Simulation summary

According to PBEsol on HSE06 geometries, the Al_Si-Ni_i associate in Si (charge 0, spin 1/2, about Cs symmetry, nucleus: Si with 4 Si at 2.34 to 2.36 Å, 4.51 Å from the atom with the most spin, mean of 2 alike) (remark: the isotropic part lacks core polarization) has an isotropic ²⁹Si hyperfine parameter A_iso of -10.7 MHz and a ²⁹Si dipolar hyperfine coupling T (A∥ = a_iso + 2T) of -2.93 MHz.